{"formula": "Ga₂Al₂PAs₃", "sg": "P-4m2", "case": "ε_biax = +1% in the (001) plane, all other strains zero", "xc": "DFT (r2SCAN)", "avg. NN distance r_NN [Å]": 2.444, "minimum first-shell coordination distance d_min of Al [Å]": 2.413, "maximum distance from Al to its first-shell neighbors [Å]": 2.462}
{"formula": "GaBAl₂N₄", "sg": "P3m1", "xc": "DFT-PBEsol", "directionally averaged hole effective mass (harmonic mean) [m_0]": 0.709}